InGaZnO4 (amorphous, 6.9 surface OH per nm²), Ga atom (in CH3Ga; bonded to C, and to 3 O of the surface) of the adsorbed product of the step O-H* + O-GaMe2* → (O)2GaMe* + CH4 (earlier: GaMe3 binds at O-H and loses Me as CH4), surface coverage 0.86 nm⁻² / r²SCAN ΔSCF on r²SCAN+rVV10 geometries (remark: its lab check passed, but had no case like this; one small patch, and a learned potential made the glass; the surface is metastable, as it has a lower form; the product may have lower forms) / Ga 2p3/2 relative binding energy (substrate line set to zero) 0.51 eV / Ga 2p3/2 initial-state shift vs. the substrate line 0.30 eV / final-state term of ΔE_B(Ga 2p3/2) relative to the substrate peak 0.21 eV
Ge(100)-2×1 with the dangling bond of every dimer atom saturated by one Br, etch step (*Ge)2GeBr2 + HCl(g) → (*Ge)GeBr2Cl + *GeH (HCl breaking the Ge-Ge back bond; once the site has reacted with 1 Br2), periodic slab with a lateral area of 1.28 nm² / rev-vdW-DF2//r²SCAN+rVV10 (remark: r2SCAN+rVV10 missed its lab check on barriers; includes the strain of a crowded layer; one ligand starts as a bridge to another atom; other bonds change too) / activation barrier from an intermediate 1.39 eV / TS energy relative to isolated reactants 0.77 eV / reverse activation energy 0.87 eV / overall activation barrier ΔE‡ (largest uphill difference between any state and a subsequent one) 1.39 eV